With PBEsol ΔSCF on r2SCAN+rVV10 geometries, we obtain for a C atom (in C3H10NOSn; bonded to 3 H and N; one of 2 alike) of the adsorbed product of the step O-SnMe(NMe2)2* + H2O → O-SnMe(NMe2)(OH)* + HNMe2 (earlier: SnMe(NMe2)3 binds at O-H and loses NMe2 as HNMe2) on amorphous InGaZnO₄ with a surface OH density of 6.9 nm⁻² (coverage 0.86 per nm²) (remark: its lab check passed, but had no case like this; one small patch, and a learned potential made the glass; the surface is metastable, as it has a lower form; the product may have lower forms) a binding energy Eb of the carbon 1s level with respect to the vacuum level of the surface without adsorbates (calibrated to one measured line) of 290.57 eV. With HSE06 ΔSCF on r2SCAN+rVV10 geometries, we obtain for a C atom (in C6H17HfN2O; bonded to 3 H and N; one of 2 alike) of the adsorbed product of the step O-Hf(NEtMe)3* + H2O → O-Hf(NEtMe)2(OH)* + HNEtMe (earlier: Hf(NEtMe)4 binds at O-H and loses NEtMe as HNEtMe) on La₂O₃(0001) (hexagonal, hydroxylated, 10.0 OH/nm²) (coverage 0.83 per nm²) (remark: its lab check passed, but had no case like this; one of several forms of this termination; the surface is metastable, as it has a lower form; the product may have lower forms; a little less sure, as it converged slowly) a binding energy Eb of the carbon 1s level with respect to the vacuum level of the surface without adsorbates (calibrated to one measured line) of 289.33 eV.